formula	space group	case	theory	remark	result
Gd2CCl (11-20)	R-3m, no. 166	7.3 Å film	PBEsol	-	total magnetic moment per atom 3.7 μ_B/atom
GaAlNAs (100)	Pmn21, no. 31	5.2 Å film	r²SCAN	-	EA 4.1 eV
HfMoCr4	F-43m, no. 216	neutral Cr vacancy (VCr), 24-atom cell, from the pure elements	BEEF-vdW	-	E_f 2.5 eV
Al8P5Sb3	Amm2, no. 38	-	r²SCAN	-	calculated widest DOS gap near the Fermi level EF 0.980 eV; calculated E_LUMO − E_HOMO 0.980 eV
Pd6AuSb2	C2/m, no. 12	-	r²SCAN	-	enthalpy of formation -0.3 eV/atom
K2CdGeO4 (100)	I-4, no. 82	8.8 Å film	HSE06	-	ionization energy 6.4 eV
HfNi4Al3	P4/mmm	neutral Hf vacancy, 32-atom cell	r²SCAN	-	mean density of states in a window of roughly ±0.4 eV centred on EF 0.557 states/eV per atom
BaPbCl4	P4/mmm, no. 123	neutral Pb vacancy (VPb), 24-atom cell	r²SCAN	-	mean outward NN displacement Δr around the defect 0.275 Å; maximum host-atom displacement Δr_max 0.300 Å
YInSnBr6	P312	(11-20) surface, 3.7 Å film	HSE06	-	ionization energy 6.5 eV
Sr4CaTe5	I4/mmm, no. 139	-	r2SCAN+D4	-	hole conductivity effective mass (directional harmonic mean) 0.381 m0
Sb4Te3 (11-20)	R-3m, no. 166	10.8 Å film	PBEsol	-	E_vac − EF 4.5 eV
V2MoAu	-	(100) film, about 9 Å thick (on the ordered crystal's own axes)	r²SCAN	doubtful: the cells may be in different spin or electronic states, so their differences needn't come from the stated change	E_vac − EF 4.0 eV
Ti4SbN2S (11-20)	P-6m2, no. 187	4.8 Å film	r²SCAN	-	mean density of states in a window of roughly ±0.2 eV centred on EF 0.571 states/eV per atom
Zr2Ta2WC5 (100)	C2/m, no. 12	18.4 Å film	PBEsol	-	E_vac − EF 4.3 eV
HfGeO4	P4/nbm	Ti substituting for Hf, 1 in 8	vdW-DF3-opt2	-	calculated widest DOS gap near the Fermi level EF 2.231 eV; calculated E_LUMO − E_HOMO 2.231 eV
SrH4N2 (110)	I41/amd, no. 141	7.7 Å film	LDA	doubtful: it includes the strain energy of another functional's geometry	surface energy σ 0.5 J/m²
Hf4Ni7PdSn4	P-43m, no. 215	-	r2SCAN+rVV10	-	mean density of states in a window of roughly ±0.4 eV centred on EF 0.496 states/eV per atom; energy of mixing ΔE_mix (reference states: HfPd2Sn and HfNi2Sn, both in space group Fm-3m) 12.68 meV/atom
BaCo2F6	P-31m, no. 162	-	PBEsol+DMFT	-	largest screened d-shell local moment in the paramagnetic phase 2.929 Bohr magnetons; largest instantaneous d-shell moment m_inst 2.941 Bohr magnetons
Pt4NiPd5Cu2	I4/mmm	-	PBEsol	-	mean atomic volume 14 Å3/atom
Rb2NiCl5	I4mm, no. 107	-	PET-OMat-S (machine-learned potential)	-	isotropic shear modulus μ (Hill approximation) 5.80 GPa; modulus of elasticity (Hill average) 14.81 GPa; C11 18.05 GPa; C12 7.13 GPa; C13 8.37 GPa; C33 15.61 GPa
Zr2TiGeO8	Imm2	-	PBEsol	-	calculated band gap 2.1 eV
KH2N	P21212, no. 18	neutral N vacancy (VN), 32-atom cell	PBEsol	doubtful: the cell isn't fully relaxed	M_tot per cell 0.593 Bohr magnetons; max. atomic spin moment ms 0.013 Bohr magnetons
YNiZnSi2 (100)	I-4m2, no. 119	7.8 Å film	LDA	-	E_vac − EF 4.1 eV
CN	Pnnm, no. 58	Be dopant on a N site (BeN), 1 in 16	rev-vdW-DF2	doubtful: the moment doesn't fit the electron count, so bands are partly filled on this k-mesh	M_tot per cell 0.873 Bohr magnetons; max. atomic spin moment ms 0.184 Bohr magnetons
CsReCl6 (11-20)	R-3, no. 148	4.7 Å film	HSE06	-	EA 6.0 eV
MgZn2Te3	I-4m2, no. 119	-	evGW0@r2SCAN	-	calculated widest DOS gap near the Fermi level EF 2.812 eV; calculated E_LUMO − E_HOMO 2.812 eV
Ag2CdSiS3Te	Cm, no. 8	-	HSE06	-	calculated widest DOS gap near the Fermi level EF 1.539 eV; calculated E_LUMO − E_HOMO 1.539 eV
tantalum diarsenide	-	(101) film, about 10 Å thick, with P for the outermost As	r²SCAN	-	mean density of states in a window of roughly ±0.2 eV centred on EF 0.415 states/eV per atom
Ti2Ta4Nb	P-1, no. 2	neutral Ta antisite on the Ti site (TaTi), 35-atom cell, from the pure elements	BEEF-vdW	doubtful: it includes the strain energy of another functional's geometry	E_f 0.0 eV
Nb13Au3	Pmmm, no. 47	neutral Au vacancy (VAu) (site 1 of 2), 32-atom cell	r²SCAN	-	mean density of states in a window of roughly ±0.4 eV centred on EF 1.049 states/eV per atom
Y2ZnSn (010)	P21/m, no. 11	8.4 Å film	PBEsol	-	mean density of states in a window of roughly ±0.2 eV centred on EF 0.995 states/eV per atom
Na2TiO3	-	(001) film, about 8 Å thick, with Li for the outermost Na	MGGAC	-	ionization energy 6.7 eV